Zn2AlCr3Se8 [R-3m], at 300 K by r²SCAN → lattice thermal conductivity (a) 12 W/(m K), lattice thermal conductivity (b) 12 W/(m K), lattice thermal conductivity (c) 11 W/(m K)
copper titanium sulfide Cu4TiS4 [I-42m], at a temperature of 600 K by r²SCAN → lattice thermal conductivity 1.7 W/(m K), isotopically pure lattice thermal conductivity 1.7 W/(m K), lattice thermal conductivity in 100 nm grains 1.2 W/(m K), lattice thermal diffusivity 0.72 mm²/s, isochoric heat capacity 2.35 MJ/(m³ K), heat capacity weighted anharmonic linewidth percent of frequency 7.6
CaAs [P-62m], at 300 K by r²SCAN+rVV10 → lattice thermal conductivity 5.6 W/(m K), isotopically pure lattice thermal conductivity 5.6 W/(m K), lattice thermal conductivity in 100 nm grains 3.5 W/(m K), lattice thermal diffusivity 3.7 mm²/s, isochoric heat capacity 1.51 MJ/(m³ K), heat capacity weighted anharmonic linewidth percent of frequency 1.3
Tl2SiS3 [P-1], at a temperature of 300 K by r²SCAN+rVV10 → lattice thermal conductivity (a) 0.44 W/(m K), lattice thermal conductivity (b) 0.45 W/(m K), lattice thermal conductivity (c) 0.50 W/(m K)
perovskite DyGaO3, at a temperature of 600 K by r²SCAN → lattice thermal conductivity (a) 3.4 W/(m K), lattice thermal conductivity (b) 3.7 W/(m K), lattice thermal conductivity (c) 3.7 W/(m K)
magnesium titanium fluoride MgTiF6 [R-3], at a temperature of 600 K by r²SCAN → lattice thermal conductivity 2.3 W/(m K), isotopically pure lattice thermal conductivity 2.3 W/(m K), lattice thermal conductivity in 100 nm grains 2.2 W/(m K), lattice thermal diffusivity 0.78 mm²/s, isochoric heat capacity 2.95 MJ/(m³ K), heat capacity weighted anharmonic linewidth percent of frequency 7.5
ZrGeSeS3 [Cmc21], at 600 K by r²SCAN+rVV10 → lattice thermal conductivity 4.6 W/(m K), isotopically pure lattice thermal conductivity 4.7 W/(m K), lattice thermal conductivity in 100 nm grains 3.4 W/(m K), lattice thermal diffusivity 2.6 mm²/s, isochoric heat capacity 1.80 MJ/(m³ K), heat capacity weighted anharmonic linewidth percent of frequency 2.3
copper cobalt aluminum oxide CuCoAlO4 [P4122], at a temperature of 300 K by r²SCAN+U → lattice thermal conductivity (a) 29 W/(m K), lattice thermal conductivity (b) 29 W/(m K), lattice thermal conductivity (c) 30 W/(m K)
beta-K2Te2 [P63/mmc], at a temperature of 300 K by r²SCAN+rVV10 → lattice thermal conductivity (a) 0.63 W/(m K), lattice thermal conductivity (b) 0.63 W/(m K), lattice thermal conductivity (c) 0.45 W/(m K)
thulium phosphide TmP5 [P21/m], at a temperature of 600 K by r²SCAN → lattice thermal conductivity (a) 3.1 W/(m K), lattice thermal conductivity (b) 4.3 W/(m K), lattice thermal conductivity (c) 3.7 W/(m K)
CrPS4 [P-1], at a temperature of 300 K by r²SCAN+rVV10 → lattice thermal conductivity 7.3 W/(m K), isotopically pure lattice thermal conductivity 7.4 W/(m K), lattice thermal conductivity in 100 nm grains 4.8 W/(m K), lattice thermal diffusivity 4.6 mm²/s, isochoric heat capacity 1.60 MJ/(m³ K), heat capacity weighted anharmonic linewidth percent of frequency 0.80
calcium yttrium sulfide CaY2S4 [Pnma], at a temperature of 600 K by r²SCAN → lattice thermal conductivity 1.8 W/(m K), isotopically pure lattice thermal conductivity 1.9 W/(m K), lattice thermal conductivity in 100 nm grains 1.5 W/(m K), lattice thermal diffusivity 1.1 mm²/s, isochoric heat capacity 1.71 MJ/(m³ K), heat capacity weighted anharmonic linewidth percent of frequency 3.4